crystal, case, method, remark, lowest-formation-energy charge state with the Fermi level at the valence band edge of 4H-SiC [e], stable defect charge in the n-type limit (EF = E_CBM) of 4H-SiC [e]
C on Si's site near the interface of nitrided SiO2 on 4H-SiC(11-20), 0.9 Å into the 4H-SiC from interface 1, HSE06, one site in one model; shallow levels aren't counted, 1, 0.00